First-principles data

| Crystal | Symmetry | Case | Functional | Remark | Result |
|---|---|---|---|---|---|
| CsNbBAsO6 | Pna2_1, orthorhombic | - | r²SCAN | - | calculated band gap 3.5 eV |
| cesium tetrathioarsenate | Pnma, orthorhombic | - | r2SCAN+rVV10 | - | shear modulus 7 GPa; Young's modulus 18 GPa |
| CsKAl6O4N4 | P-42_1m, tetragonal | - | r2SCAN+rVV10 | - | net magnetic moment 0.0 μB/atom |
| LuHfF7 | P2_1/c, monoclinic | (100) slab | r²SCAN | - | surface energy 0.3 J/m2 |
| Mg4Ti3O10 | C2 | - | HSE06, of the electrons alone, at long wavelengths | - | refractive index 1.933; birefringence 0.157 |
| MgZnGaBr7 | Cc, monoclinic | (021) slab | r²SCAN | - | surface energy 0.1 J/m2 |
| Y2NiB10 | Pbam, orthorhombic | - | r²SCAN | - | calculated band gap 0.0 eV |
| Mg3Al14O24 | P-3m1 | - | r²SCAN | - | formation energy -3.2 eV/atom |
| Hf2RhPdSnAs | R3m, rhombohedral | - | r²SCAN | - | bulk modulus 148 GPa |
| BaCd4Al12Se9S12 | Fmm2, orthorhombic | - | r²SCAN | - | bulk modulus 31 GPa |
| Ba4Zr4Al14Te | P-3m1 | - | r²SCAN | - | formation energy -0.5 eV/atom |
| CoMnSiO4 | Pnma, orthorhombic | - | r2SCAN+U | - | density 4.38 g/cm³; energy above competing phases -19 meV/atom |
| RbK2BiSe3 | P2_13, cubic | H_i | r2SCAN+rVV10, against HSE06's band edges | - | defect's deepest level, from the nearer band edge 1.39 eV; defect's donor level, below the conduction-band bottom 1.39 eV; defect's acceptor level, above the valence-band top 2.04 eV |
| Ag2CuPS4 | I-42m, tetragonal | - | HSE06 | - | calculated least direct gap 1.42 eV; calculated band gap with spin-orbit coupling 1.42 eV; density 4.45 g/cm³; energy above competing phases 59 meV/atom |
| palladium disulfide | Fd-3m, cubic | - | r2SCAN+rVV10 | - | bulk modulus 52 GPa |
| Sr2MgOsSi2 | P4/nmm | - | r²SCAN | - | formation energy -0.5 eV/atom |
| KSr7Bi3Te3 | R3, rhombohedral | - | HSE06 | - | calculated band gap 1.6 eV |
| BeAl2GeN4 | I-4, tetragonal | - | r²SCAN | - | net magnetic moment 0.0 μB/atom |
| Y5Bi2InS12 | C2/c, monoclinic | - | an optimally tuned hybrid (PBE-based, with a spin-orbit correction) | - | calculated excess of the least direct gap over the band gap, by the optimally tuned hybrid 0.00 eV |
| lithium pertechnetate | F-43m, cubic | - | HSEsol | - | formation energy -1.6 eV/atom |
| Ir5Pt6Cu4 | P-3m1, trigonal | (0001) slab | RPBE | - | adsorption energy of H by RPBE -0.20 eV; adsorption energy of OOH by RPBE 3.36 eV; adsorption energy of H less that of OOH by RPBE -3.56 eV |
| Mn2CoSb | P4/nmm | - | r²SCAN | - | density 8.22 g/cm³; energy above competing phases 142 meV/atom; cohesive energy 3.49 eV/atom; states at Fermi level 0.48 per eV per atom |
| ordered In0.875Al0.125As | F-43m, cubic | (331) slab | r2SCAN+rVV10 | may be polar | surface energy 0.9 J/m2 |
| HfZnP2 | P3m1, trigonal | (01-13) slab | r²SCAN | - | surface energy 0.9 J/m2 |
| BaLa2Te4 | I-42d, tetragonal | (310) slab | r2SCAN+rVV10 | - | surface energy 0.7 J/m2 |
| RaSnO3 | P6_3/mmc, hexagonal | - | r²SCAN | - | bulk modulus 136 GPa |
| La3Ni2RhZn3 | P-62m, hexagonal | - | r²SCAN | - | volume 20 Å³/atom |
| Sc7Ga(AsO4)8 | I-42m, tetragonal | (001) slab | r²SCAN | - | surface energy 1.7 J/m2 |
| Cs2HfI4Br2 | C2/m, monoclinic | - | r2SCAN+rVV10 | - | formation energy -1.6 eV/atom |
| AlTa9Se19 | Cm | - | r2SCAN+D4 | - | volume 31 Å³/atom |
| aluminium antimonate | P2/c, monoclinic | - | r²SCAN | - | density 5.89 g/cm³; energy above competing phases 11 meV/atom; cohesive energy 5.22 eV/atom |
| Cu4Al3 | R-3 | - | r²SCAN | - | formation energy -0.2 eV/atom |